Task: estimate the r2SCAN+rVV10 result for WHfTe$_2$S$_2$ (space group Cm).
Answer: K$_0$ 40 GPa

Task: estimate the GW (G0W0@r2SCAN) result for CsRbTl$_2$I$_4$ (space group P2/m).
Answer: calculated largest eigenvalue gap in the neighborhood of the Fermi level 4.687 eV and calculated E$_{LUMO}$ − E$_{HOMO}$ 4.687 eV

Q: What does GGA-PBEsol give for the (110) face of MgSc$_5$Ni$_4$ (space group P4/mmm) (t$_{film}$ = 4.5 Å)?
A: The WF is 3.3 eV.

Q: What does GGA-PBEsol give for the (001) face of Sc$_2$N (space group I4$_1$/amd) (t$_{film}$ = 11.8 Å)?
A: The WF is 2.8 eV.

Task: estimate the r2SCAN+D3(BJ) result for Ga8TeSe7 (space group P1).
Answer: cell parameter a 3.800 Å, length of lattice vector b 6.572 Å and length of lattice vector c 16.68 Å

Q: What does GGA-PBEsol give for the V$_{\mathrm{Rh}}^{0}$ defect (next to 8 Rh and 4 Ti) in TiRh$_5$Zn$_2$ (space group I4/mmm) (32-atom supercell, referenced to the pure elements)?
A: The E$_{form}$ is 3.0 eV.

Q: What does vdW-DF-C09 give for the (11-20) face of SrAl$_2$H$_2$ (space group P-3m1) (t$_{film}$ = 6.8 Å) (remark: doubtful: it includes the strain energy of another functional's geometry)?
A: The surface energy per unit area is 1.3 J m-2.

Task: estimate the GGA-PBEsol result for the (010) face of Na$_5$InO$_4$ (space group Pmmn) (t$_{film}$ = 3.8 Å).
Answer: surface energy per unit area 0.8 J m-2